Simulation summary

Q: What does r2SCAN with HSE06 band edges give for C on N's site in BeGeN2 [Pna21] (site 4a at 0.09 0.63 0.39, in equilibrium with the phases into which the crystal would decompose)?
A: The formation energy with Fermi level in mid gap is 2.30 eV.

Task: estimate the r2SCAN with HSE06 band edges result for an oxygen vacancy defect (Vac_O) in MoCu₂O₄ [Fddd] (growth conditions giving the lowest defect formation energy).
Answer: formation energy with Fermi level in mid gap 2.52 eV

Q: What does r2SCAN+rVV10 with HSE06 band edges give for a copper vacancy defect (Vac_Cu) in TaCuRb₂Se₄ [Fddd] (growth conditions giving the lowest defect formation energy) (remark: further charges may be stable)?
A: The formation energy with Fermi level in mid gap is 0.10 eV.

Q: What does r2SCAN with HSE06 band edges give for an oxygen vacancy defect (Vac_O) in BaSb₂O₆ [P3̄1m] (growth conditions giving the lowest defect formation energy)?
A: The formation energy with Fermi level in mid gap is 1.19 eV.

Task: estimate the r2SCAN with HSE06 band edges result for Cs vacancy in Cs3ZnH5 [I4/mcm] (site 8h at 0.18 0.68 0, in equilibrium with the phases into which the crystal would decompose) (remark: further charges may be stable).
Answer: formation energy with Fermi level in mid gap 1.54 eV

Task: estimate the r2SCAN with HSE06 band edges result for La on Sr's site in SrCa5O6 [C2/m] (in the growth that favours it most).
Answer: formation energy with Fermi level in mid gap -1.39 eV

Q: What does r2SCAN with HSE06 band edges give for a hydrogen interstitial (Hᵢ) in α-FeP₄ [P2₁/c] (growth conditions giving the lowest defect formation energy)?
A: The formation energy with Fermi level in mid gap is 1.57 eV.

Q: What does r2SCAN with HSE06 band edges give for Te on As's site in ZnAs2 [P43212] (site 8b at 0.0 0.98 0.87, in the growth that favours it most) (remark: further charges may be stable)?
A: The formation energy with Fermi level in mid gap is 1.10 eV.

Q: What does r2SCAN with HSE06 band edges give for a nickel interstitial (Niᵢ) in AlN (growth conditions giving the lowest defect formation energy)?
A: The formation energy with Fermi level in mid gap is 5.35 eV.

Task: estimate the r2SCAN+rVV10 with HSE06 band edges result for antisite arsenic on the zinc sublattice (As_Zn) in ordered RbZnAs₀.₅P₀.₅ [P6̄m2] (Wyckoff position 1c at (1/3, 2/3, 0), chemical potential limit giving the lowest defect formation energy) (remark: further charges may be stable).
Answer: formation energy with Fermi level in mid gap 1.33 eV

Task: estimate the r2SCAN+rVV10 with HSE06 band edges result for a substitutional tungsten impurity at the niobium site (W_Nb) in NbK₃Se₄ [Pnma] (growth conditions giving the lowest defect formation energy).
Answer: formation energy with Fermi level in mid gap -0.31 eV

Q: What does r2SCAN with HSE06 band edges give for an antimony vacancy defect (Vac_Sb) in PdCuSbS₃ [P2₁2₁2₁] (growth conditions giving the lowest defect formation energy) (remark: further charges may be stable)?
A: The formation energy with Fermi level in mid gap is 1.52 eV.